First-principles data

## LiGeP (R3m)
HSE06 results
effective mass of electrons: 0.28 m0

## yttrium scandium niobium oxide (YScNb2O8) (I-4, #82)
PBEsol results
effective mass of electrons: 3.55 m0

## sodium gold sulfide (NaAuS3) (C2/c, #15)
LDA results
effective mass of electrons: 0.60 m0

## Sr3BaH4N4 (Imm2, #44)
TASK results
effective mass of electrons: 0.40 m0

## Sr3As2P (P-62m, #189)
HISS+SOC results
effective mass of electrons: 0.21 m0

## CdCs2GeS4 (I-4, #82)
LDA results
effective mass of electrons: 0.38 m0

## Ga5N2P2As (Imm2)
r2SCAN results
effective mass of electrons: 0.11 m0

## MgZnSi2Sb4 (I-4)
HSE06 results
effective mass of electrons: 0.17 m0

## Fr2AsOF5 (I4mm, #107)
r2SCAN results
effective mass of electrons: 0.66 m0

## Al2CuSe3Cl (Cm, #8)
PBEsol results
effective mass of electrons: 0.20 m0

## cesium indium chloride (Cs3InCl6) (R-3, #148)
r2SCAN results
effective mass of electrons: 0.68 m0

## Ba2As2O7 (Imma)
r2SCAN results
effective mass of electrons: 0.33 m0

## Al4AsSb3 (P3m1)
PBEsol results
remark: doubtful: the gap is so narrow that the bands may be inverted
effective mass of electrons: 0.11 m0

## Pb2SiO4 (I4/mmm)
r2SCAN results
effective mass of electrons: 0.34 m0

## ScAgSiSe4 (I-4, #82)
r2SCAN+SOC results
effective mass of electrons: 0.79 m0

## BaO4IBr (Aea2, #41)
PBEsol results
effective mass of electrons: 0.64 m0

## gold gallium sulfide (AuGaS2) (I-42m, #121)
r2SCAN results
effective mass of electrons: 0.92 m0

## As2TlO4F (C2/m)
mTASK results
effective mass of electrons: 0.80 m0

## GaRbPH (P63mc, #186)
r2SCAN results
effective mass of electrons: 0.16 m0

## Ac4N2SeO2 (C2/m)
r2SCAN results
effective mass of electrons: 0.48 m0

## Al2SnO5 (Cmcm)
HLE17 results
effective mass of electrons: 0.46 m0

## hafnium titanium platinum sulfide (HfTiPtS6) (P3m1, #156)
r2SCAN+rVV10 results
effective mass of electrons: 0.95 m0

## magnesium cadmium zinc telluride (MgCd2Zn2Te5) (R3m, #160)
r2SCAN results
effective mass of electrons: 0.12 m0

## ZnRbSbI6 (P312, #149)
LDA results
effective mass of electrons: 1.18 m0

## yttrium scandium aluminum nitride (YSc3Al2N6) (P2/m, #10)
r2SCAN results
effective mass of electrons: 0.28 m0

## Ca2CdI5Br (Cm)
HSE06+D3(BJ) results
remark: doubtful
effective mass of electrons: 0.57 m0

## barium lead tin oxide (Ba2PbSnO6) (C2/m, #12)
PBEsol results
effective mass of electrons: 0.47 m0

## PdRb2F3Br (Amm2, #38)
AM05 results
remark: doubtful
effective mass of electrons: 1.66 m0

## magnesium cadmium mercury telluride (MgCd2HgTe4) (Amm2, #38)
r2SCAN results
effective mass of electrons: 0.07 m0

## TiHfSe3S (C2, #5)
r2SCAN+rVV10 results
remark: doubtful: the gap is so narrow that the bands may be inverted
effective mass of electrons: 0.54 m0

## AgYBaS2Se (Cmcm, #63)
r2SCAN+D3(BJ)-ATM results
effective mass of electrons: 0.78 m0

## Zn4MgSe4Te (Cm, #8)
LDA results
effective mass of electrons: 0.10 m0